Simulation summary

[HSE06 + spin-orbit coupling] potassium lithium aluminum hydride (K2LiAlH6) [R-3m], mobile electrons: 900 K Seebeck coefficient when doped to 1e+18 carriers per cubic centimeter = -533 μV K⁻¹, 900 K Seebeck coefficient when doped to 1e+19 carriers per cubic centimeter = -336 μV K⁻¹, 900 K Seebeck coefficient when doped to 1e+20 carriers per cubic centimeter = -154 μV K⁻¹
[r²SCAN] alpha-tantalum oxide phosphate, T = 600 K: phonon frequency below which 50% of the heat is carried = 91 1/cm, phonon frequency below which 90% of the heat is carried = 654 1/cm
[r²SCAN] TiGeO4 [Cmmm], T = 300 K: κL = 19 W/(m·K), phonon thermal conductivity of the isotopically pure crystal = 19 W/(m·K), lattice thermal conductivity κL for 100 nm grains = 13 W/(m·K), lattice contribution to the thermal diffusivity = 6.3 mm²/s, CV/V = 2.99 MJ/(m³ K), mode-heat-capacity-weighted average anharmonic linewidth as a percentage of frequency = 2.3
[r²SCAN+rVV10] C6H12N2S2 [P21/c] (remark: without LO-TO splitting): top zone-centre optical mode = 3347 1/cm
[r²SCAN] wurtzite Ge0.5Si0.5 [P63mc]: mean atomic volume = 21.3 Å3/atom
[r²SCAN] kononovite (NaMg(SO4)F): Na phonon band center = 168 1/cm, Mg phonon band center = 331 1/cm, S phonon band center = 694 1/cm, O phonon band center = 517 1/cm, F phonon band center = 329 1/cm
[r²SCAN+U and HSE06] zirconium vanadium oxide (Zr9VO20) [P1]: highest polar LO phonon frequency = 783 1/cm
[r²SCAN] CdP2 [Pna21]: frequency of the most intense Raman mode = 452 1/cm, percentage contribution of the strongest mode to the total integrated Raman intensity = 14, scattering efficiency of the strongest Raman line = 340 ×10⁻⁹ per cm per sr, total Raman scattering efficiency S = 2400 ×10⁻⁹ per cm per sr, average electronic dielectric constant = 8.77; vs lab value: CdP2 (tetragonal): electronic permittivity 8.1 (single crystal, in the basal plane, 300 K, infrared reflectivity oscillator fit)